DFT results

Compound	Case	Functional	Remark	Result
Mo(110) (clean surface)	reaction MoO2Br2 → MoOBr2* + O*, 1.12 nm² supercell	RPBE//r2SCAN+rVV10	not checked against measurements	reaction energy to the adsorbed products, relative to the separated reactants -3.34 eV
silicon (100) surface, 2×1 dimer reconstruction, with one hydrogen atom on each dimer atom	reaction Si-H* + SiH4 → Si-SiH3* + H2, 1.18 nm² supercell	HSE06-D3(BJ)//r2SCAN+rVV10	not checked against measurements	reaction energy to the adsorbed products, relative to the separated reactants -0.33 eV; reaction energy from the separated reactants to the separated products -0.28 eV; reaction energy for desorption of the gaseous product 0.05 eV
step Ta(CH₃)₃Cl₂* + H* → Ta(CH₃)₃Cl* + HCl* on Al₃Ta(110) with Al termination	-	RPBE//rev-vdW-DF2	this method puts whole depositions too far uphill; an adsorbed state has a lower form, perhaps behind a barrier	Δ_rE for separately adsorbed species 0.10 eV
the reaction SiHBr* → SiBr* + H* on Si-terminated C54-TiSi2(111)	-	RPBE//rev-vdW-DF2	not checked against measurements	Δ_rE for separately adsorbed species 0.20 eV
OH-terminated α-Al₂O₃(0001) with a bridging-OH coverage of 15.3 per nm²	reaction O-H* + O-Zr(C5H5)(NMe2)2* → (O)2Zr(C5H5)(NMe2)* + HNMe2 (later ligand exchange; following O-H* + ZrCp(NMe2)3 → O-Zr(C5H5)(NMe2)2* + HNMe2; the grafted Zr is bonded to one O and two OH of the surface), 1.37 nm² surface cell	HSE06-D3(BJ)//r2SCAN+rVV10	not checked against measurements	reaction energy with products at infinite separation 0.19 eV; energy of reaction to the separated products, best of the sites examined -0.04 eV; reaction energy, final state = products on the surface before desorption -0.30 eV; energy cost of desorbing the gaseous product from the surface 0.49 eV
bare W(110)	reaction HfCl4 → HfCl3* + Cl* at a full inhibitor layer of C6H6 (bound by C6H6 → C6H5* + ½ H2; 2.7 per nm²), 1.48 nm² cell	r2SCAN+rVV10	not checked against measurements	reaction energy to the adsorbed products, relative to the separated reactants -0.57 eV
clean TiN(100)	reaction MoOF4 → MoF4* + O*, 1.16 nm² supercell	r2SCAN+rVV10	not checked against measurements	reaction energy to the adsorbed products, relative to the separated reactants -4.52 eV
the reaction Hf(N(CH3)2)4* → Hf(CH3NCH2)(N(CH3)2)3* + H* on Hf/N-terminated HfN(100)	-	r2SCAN+rVV10//rev-vdW-DF2	this method puts whole depositions too far uphill; the program warned about an electronic state	Δ_rE for separately adsorbed species -1.00 eV